First-principles data

Pt5Zn2Al in No. 55 / r²SCAN / average Bader volume of Pt 18.4 Å³ / average Bader volume of Zn 9.8 Å³ / average Bader volume of Al 4.6 Å³
Fe3NiIr2 in No. 65 / r²SCAN / average Bader volume of Fe 9.9 Å³ / average Bader volume of Ni 11.5 Å³ / average Bader volume of Ir 17.5 Å³
Hf3ZrAl2 in Fmm2 / r²SCAN / average Bader volume of Hf 20.3 Å³ / average Bader volume of Zr 18.2 Å³ / average Bader volume of Al 21.8 Å³
AlP3N3HBr4Cl6 in P-1 / r2SCAN+rVV10 / average Bader volume of Al 5.3 Å³ / average Bader volume of P 4.5 Å³ / average Bader volume of N 17.8 Å³ / average Bader volume of H 2.8 Å³ / average Bader volume of Br 42.4 Å³ / average Bader volume of Cl 31.5 Å³
C13H16O2 in P-1 / r2SCAN+rVV10 / average Bader volume of C 8.7 Å³ / average Bader volume of H 6.5 Å³ / average Bader volume of O 13.4 Å³
Sc7Pt3 in P63mc / r²SCAN / average Bader volume of Sc 15.0 Å³ / average Bader volume of Pt 37.0 Å³
BaSrMgTeO6 in F-43m / r²SCAN / average Bader volume of Ba 20.5 Å³ / average Bader volume of Sr 16.5 Å³ / average Bader volume of Mg 4.6 Å³ / average Bader volume of Te 8.1 Å³ / average Bader volume of O 13.3 Å³
MgRuIn4 in I4/mcm / r²SCAN / average Bader volume of Mg 6.4 Å³ / average Bader volume of Ru 23.3 Å³ / average Bader volume of In 25.1 Å³